According to hybrid DFT (HSE06), an O vacancy holding one H in amorphous In2O3 (remark: a learned potential made the glass; not checked against measurements; in r2SCAN it would probably ionise first at some sites) has a σ over sites of the lowest single-hop barrier for metal-bonded H to hydroxyl, charge +1 of 0.28 eV.